SevenNet-l3i5 (machine-learned potential) run on ordered Hf0.5Ti0.5NbC2 (space group C2/m) finished: formation energy = -0.76 eV/atom
DFT (r2SCAN) run on VOCl (space group Pmmn), free-standing 2D crystal, layer count 2 finished: largest spin moment on one atom = 1.861 μB